Simulation summary

[RPBE//rev-vdW-DF2] HCOOH(ads) → CHOH(ads) + O(ads) on Mo(110) at a N(CH3)2 precoverage of 4.5 nm⁻², cell cross-section 1.12 nm^2 (remark: not checked against measurements; the layer rearranges into a higher form than its reference, and a lower one may exist): energy of reaction with all species adsorbed separately = -1.30 eV
[rev-vdW-DF2] the reaction Hf(NH2)I4* → HfI4* + NH2* on Hf/N-terminated HfN(100) (remark: this method puts whole depositions too far uphill): energy of reaction with all species adsorbed separately = -0.08 eV
[RPBE//rev-vdW-DF2] the reaction CH3OH* → CH3O* + H* on Ir(100) (remark: not checked against measurements): energy of reaction with all species adsorbed separately = -0.26 eV
[HSE06-D3(BJ)//r2SCAN+rVV10] otherwise clean Ge(001)-2×1, reaction SiH2CH3* → SiH2* + CH3* (decomposition of an adsorbed fragment; the group's CH3 moves to a surface Ge atom that is two bonds from its site, and its Si atom bonds to a surface Ge atom that is two bonds from its site) at the two atoms of one dimer (Ge-SiH2CH3 and Ge-H), 2.56 nm² cell (remark: not checked against measurements; a state with two lone dangling bonds may have a lower, spin-polarized form; the reference surface relaxed to a lower form): E_rxn = 0.41 eV
[rev-vdW-DF2] CH3OH* dissociation into CH2OH* + H* on the Rh(211) surface at an acac coverage of 1.7 nm⁻², 1.78 nm² cell, acac: acetylacetonate (remark: not checked against measurements): energy of reaction with all species adsorbed separately = -0.09 eV
[optB88-vdW//rev-vdW-DF2] reaction Cu(hfac)(cod)* + H* → Cu(cod)* + Hhfac* on Al/Cu-terminated θ-CuAl2(101), Hhfac: hexafluoroacetylacetone (enol), cod: 1,5-cyclooctadiene, hfac: hexafluoroacetylacetonate (remark: this method puts whole depositions too far uphill): energy of reaction with all species adsorbed separately = 0.23 eV
[HSE06-D3(BJ)//r2SCAN+rVV10] hydroxylated α-cristobalite SiO2(101) with 4.9 single silanols per nm², reaction O-Ta(NMe2)4* + OH → O-Ta(NMe2)3(OH)* + NMe2 (ligand's substitution by a radical; following O-H* + Ta(NMe2)5 → O-Ta(NMe2)4* + HNMe2; the grafted Ta is bonded to one O of the surface), periodic surface cell, 1.63 nm² (remark: not checked against measurements): energy of reaction between isolated reactants and isolated products = -1.70 eV, reaction energy ΔE, separated reactants → adsorbed products (before desorption) = -1.96 eV, energy needed to release the adsorbed product into the gas phase = 0.26 eV
[r2SCAN on r2SCAN+rVV10 geometries] La2Si2O7 (amorphous), reaction Si-O + H2S → Si-SH + H-O of one molecule with one Si-O bond, at one 1.65 Å bond of the attacked SiO4 unit, selected for low transition-state energy, the leaving O bound to 1 Si and 2 La at 96° and 108° from the bond (remark: the same calculation in r2SCAN+rVV10 missed its lab check on reaction energies; a learned potential made the glass; other bonds change too; the search is unsure in glasses with a metal; the molecule falls apart with no barrier; the attacked bond doesn't fully break): energy change on reaction, starting from the free gas and the gas-free glass (negative when favoured) = 1.27 eV
[rev-vdW-DF2] reaction Ni(tmeda)(CH3)Cl* → Ni(tmeda)Cl* + CH3* on Al-terminated Ni2Al3(10-11), tmeda: tetramethylethylenediamine (remark: this method puts whole depositions too far uphill; a bond is so stretched that an adsorbate may be little more than its pieces): energy of reaction with all species adsorbed separately = -0.82 eV
[RPBE//rev-vdW-DF2] dissociation of adsorbed AlClF2 into adsorbed AlClF and F on the Al/Ru-terminated RuAl(110) surface (remark: this method puts whole depositions too far uphill): energy of reaction with all species adsorbed separately = 0.58 eV
[RPBE//rev-vdW-DF2] the reaction CH3CH2CH3* → CH3CH2CH2* + H* on Al/Cu-terminated η2-CuAl(001) (axes b < c < a) (remark: not checked against measurements): energy of reaction with all species adsorbed separately = 0.11 eV
[optB88-vdW//rev-vdW-DF2] the reaction SiH3Cl* → SiH3* + Cl* on Si-terminated tetragonal MoSi2(112) precovered with 16.9 F per nm², 1.24 nm² cell (remark: not checked against measurements; the surface itself rearranges; the layer rearranges into a higher form than its reference, and a lower one may exist; the layer has a lower arrangement that the search missed; may include a further rebuilding of the surface): energy of reaction with all species adsorbed separately = 1.22 eV